Calculated properties

We ran r2SCAN+rVV10 on rev-vdW-DF2 geometries on an ordered monolayer of the carboxylic acid C13H26O2 (R-COOH → RCOO* + H*, R = dodecyl, H* on a surface anion) on bare anatase TiO2(101) (2.58 molecules per nm², 1 per cell) (remark: this kind of calculation missed its lab check; such changes were mostly too negative) and found that its surface-dipole contribution to the work function change on coating (vacuum-level step, no band bending) is -1.13 eV.

We ran BEEF-vdW on rev-vdW-DF2 geometries on an ordered monolayer of the alkyne C6H10 (R-C≡CH → RCC* + ½ H2, R = butyl) on bare Mo(110) surface (packing density 3.58 molecules/nm², 1 per supercell) (remark: this kind of calculation missed its lab check; such changes were mostly too negative) and found that its work-function modification Δϕ due to the coating is -0.73 eV.

When an ordered monolayer of the thiol C11H24OS (R-SH → RS* + ½ H2, R = 11-hydroxyundecyl) on bare Ru(0001) (3.97 molecules per nm², 1 per cell) is calculated with optB88-vdW on rev-vdW-DF2 geometries (remark: this kind of calculation missed its lab check; such changes were mostly too negative; noisy by about 0.05 eV), the work-function modification Δϕ due to the coating is -2.88 eV.

When an ordered monolayer of the phosphonic acid C11H23O3P (R-PO(OH)2 → RPO3H* + H*, R = undec-10-enyl, H* on a surface anion) on bare (0001) surface of α-Al2O3 (packing density 5.11 molecules/nm², 1 per supercell) is calculated with optB88-vdW on rev-vdW-DF2 geometries (remark: this kind of calculation missed its lab check; such changes were mostly too negative; protons moved, so the layer isn't quite the equation's product; includes a rearrangement of the surface), the surface-dipole contribution to the work function change on coating (vacuum-level step, no band bending) is 0.25 eV.

We ran r2SCAN+rVV10 on rev-vdW-DF2 geometries on an ordered monolayer of the phosphonic acid C11H23O3P (R-PO(OH)2 → RPO3H* + ½ H2, R = undec-10-enyl) on bare Cu(111) surface (packing density 5.21 molecules/nm², 2 per supercell) (remark: this kind of calculation missed its lab check; such changes were mostly too negative) and found that its work-function modification Δϕ due to the coating is -0.73 eV.

We ran BEEF-vdW on rev-vdW-DF2 geometries on an ordered monolayer of the thiol C12H23F3S (R-SH → RS* + H*, R = 12,12,12-trifluorododecyl, H* on a surface anion) on unfunctionalized Cu2O(111) (packing density 2.15 molecules/nm², 2 per supercell) (remark: this kind of calculation missed its lab check; such changes were mostly too negative; a non-stoichiometric surface may be more stable; includes a rearrangement of the surface) and found that its surface-dipole contribution to the work function change on coating (vacuum-level step, no band bending) is -0.35 eV.

When an ordered monolayer of the aminosilane C12H29NSi (O-H* + R-SiMe2(NMe2) → O-SiMe2R* + HNMe2, R = octyl) on α-cristobalite SiO2(101) with 4.9 single silanols per nm² (2.45 molecules per nm², 2 per cell) is calculated with r2SCAN+rVV10 on rev-vdW-DF2 geometries (remark: this kind of calculation missed its lab check; such changes were mostly too negative), the surface-dipole contribution to the work function change on coating (vacuum-level step, no band bending) is -0.75 eV.

We ran rev-vdW-DF2 on an ordered monolayer of the alcohol C8H18O (R-OH → RO* + ½ H2, R = octyl) on bare W(110) surface (packing density 4.04 molecules/nm², 2 per supercell) (remark: this kind of calculation missed its lab check; such changes were mostly too negative) and found that its work-function modification Δϕ due to the coating is -2.22 eV.

We ran rev-vdW-DF2 on an ordered monolayer of the amine C12H27N (R-NH2 → RNH2*, R = dodecyl) on bare (001) surface of the monoclinic polymorph of HfO2 (packing density 3.79 molecules/nm², 1 per supercell) (remark: this kind of calculation missed its lab check; such changes were mostly too negative) and found that its surface-dipole contribution to the work function change on coating (vacuum-level step, no band bending) is -2.49 eV.

When an ordered monolayer of the thiol C18H38S (R-SH → RS* + ½ H2, R = octadecyl) on bare TiN(100) (3.74 molecules per nm², 1 per cell) is calculated with r2SCAN+rVV10 on rev-vdW-DF2 geometries (remark: this kind of calculation missed its lab check; such changes were mostly too negative), the work-function modification Δϕ due to the coating is 1.56 eV.

We ran BEEF-vdW on rev-vdW-DF2 geometries on an ordered monolayer of the alcohol C8H18O (R-OH → RO* + ½ H2, R = octyl) on bare Co(0001) surface (packing density 4.76 molecules/nm², 1 per supercell) (remark: this kind of calculation missed its lab check; such changes were mostly too negative) and found that its work-function modification Δϕ due to the coating is -1.91 eV.

When an ordered monolayer of the carboxylic acid C3H6O2 (R-COOH → RCOO* + H*, R = ethyl, H* on a surface anion) on bare (001) surface of the monoclinic polymorph of WO3 (packing density 3.69 molecules/nm², 2 per supercell) is calculated with r2SCAN+rVV10 on rev-vdW-DF2 geometries (remark: this kind of calculation missed its lab check; such changes were mostly too negative; protons moved, so the layer isn't quite the equation's product), the surface-dipole contribution to the work function change on coating (vacuum-level step, no band bending) is -2.07 eV.

When an ordered monolayer of the thiol C4H10S (R-SH → RS* + ½ H2, R = butyl) on bare Rh(111) surface (packing density 4.6 molecules/nm², 2 per supercell) is calculated with optB88-vdW on rev-vdW-DF2 geometries (remark: this kind of calculation missed its lab check; such changes were mostly too negative; noisy by about 0.05 eV), the work-function modification Δϕ due to the coating is -1.70 eV.